{"compound": "NiAs-type CuSn", "space_group": "P63/mmc", "method": "r2SCAN meta-GGA", "density [g/cm³]": 8.14, "energy above competing phases [meV/atom]": 11, "cohesive energy [eV/atom]": 3.57, "states at Fermi level [per eV per atom]": 0.31}